Computed values

Be-alloyed rock-salt SrO containing 1 Be in place of Sr per 16 formula units, stress-free, space group R3m by LDA (remark: not checked against measurements) → calculated band gap Eg 3.24 eV
HfO₂(1̄11) (monoclinic, fluorinated, F coverage 18.3 nm⁻²), surface Hf atom (bonded to 3 O and 4 F, and to O of the adsorbate; 2.1 Å below the adsorbate-free surface's top heavy atom) beside intact adsorbed CF3COOH, coverage 0.76 per nm² by r²SCAN ΔSCF on r²SCAN+rVV10 geometries (remark: its lab check passed, but had no case like this; the surface is metastable, as it has a lower form; its calibration, in a metal, may not carry over; a bond of the surface opens; less sure for a transition metal in a compound) → Hf 4f7/2 BE (vs. E_vac of the adsorbate-free surface, one-point calibration to experiment) 24.88 eV
gaseous Ta(NtBu)(NEtMe), name: (tert-butylimido)(ethylmethylamido)tantalum by binary-encounter-Bethe (BEB) theory on G0W0 levels//ωB97X-D3(BJ) (remark: not checked against measurements) → Maxwellian EII rate coefficient at kT_e = 2 eV 3e-15 m³/s, Maxwellian EII rate coefficient at kT_e = 3 eV 1.4e-14 m³/s, Maxwellian EII rate coefficient at kT_e = 5 eV 6.3e-14 m³/s, Maxwellian EII rate coefficient at kT_e = 10 eV 2.6e-13 m³/s
gaseous SiH3(NEtMe), name: (ethylmethylamino)silane by binary-encounter-Bethe (BEB) theory on G0W0 levels//ωB97X-D3(BJ) (remark: this method missed its lab check) → maximum total electron-impact ionization cross section 15.7 Å²
GaN, beryllium–arsenic complex (Be_{Ga}–As_{N}), charge +1, Cs symmetry by RPBE at r²SCAN's lattice (remark: the structure may be metastable in r2SCAN; the structure changed as it relaxed) → average distance between the defect Be atom and 3 neighboring N atoms 1.693 angstrom
Mg+Hf co-substituted rocksalt AlN (cation-site fractions: 12.5% Mg, 12.5% Hf), stress-free, one quasi-random Al36Mg6Hf6N48 cell by LDA (remark: the same calculation in r2SCAN+rVV10 missed its lab check) → energy above the wurtzite phase 51.2 meV per formula unit
amorphous indium-zinc oxide (5:1 In:Zn), In atom (bonded to 5 O at 2.09 to 2.25 Å), defect-free, quenched sample 6 by HSE06 on r²SCAN geometries (remark: such values missed their lab check, which had only other elements; a learned potential made the glass) → C_Q(¹¹⁵In) 261 MHz
zinc-blende GaP (F-43m), vacancy of P next to interstitial H, charge +2, atom: Ga with 3 P at 2.29 to 2.30 Å, 2.8 Å from the defect by PBEsol ΔSCF on r²SCAN geometries (remark: such values missed their lab check, which had only other elements; one k-point can split like atoms by about 0.3 eV) → Ga 2p BE shift vs. pristine crystal 1.06 eV
gaseous MoCl5(NMe3), name: pentachloro(trimethylamine)molybdenum by G0W0@ωB97X-D3(BJ)//ωB97X-D3(BJ) (remark: not checked against measurements) → ionisation energy of occupied level 1, counted from the highest, degenerate levels grouped 9.0 eV, ionisation energy of occupied level 2, counted from the highest, degenerate levels grouped 10.4 eV, ionisation energy of occupied level 3, counted from the highest, degenerate levels grouped 10.8 eV, ionisation energy of occupied level 4, counted from the highest, degenerate levels grouped 10.9 eV, ionisation energy of occupied level 5, counted from the highest, degenerate levels grouped 11.0 eV, ionisation energy of occupied level 6, counted from the highest, degenerate levels grouped 11.2 eV
self-trapped holes (a peroxide at charge +2) in amorphous In-Ga oxide (In:Ga = 1:5), on atoms within a few Å of an O site at the top of the valence band, originally bonded to Ga at 1.85 Å, Ga at 1.90 Å, In at 2.23 Å, Fermi level at the conduction band minimum, against the perfect film by r2SCAN (remark: a learned potential made the glass; not checked against measurements, and a related check on crystals missed; a single hole may be bound too weakly; one site in one model) → E_f (q = +1) 2.09 eV
Pt(111)-supported Sb5 cluster, lowest form found, unreacted with the surface by RPBE (remark: the same calculation in r2SCAN+rVV10 missed its lab check; a larger cell may hold a lower, longer shape) → binding energy per atom relative to isolated adatoms (positive = bound) -0.47 eV, energy released per atom on forming the adsorbed cluster from free gas-phase atoms (positive if exothermic) 3.72 eV
interstitial O atom in the vicinity of the a-ZrO₂/a-Al₂O₃ interface, 4.4 Å into the amorphous ZrO2 from interface 2, bonded to 2 O + 1 Zr at charge +2, bonded to 3 Zr at charge -2 by HSE06 (remark: one site in one model; this method missed its lab check) → isotropic HFCC (17O) of the atom with the largest spin population, charge state +1 -44.5 MHz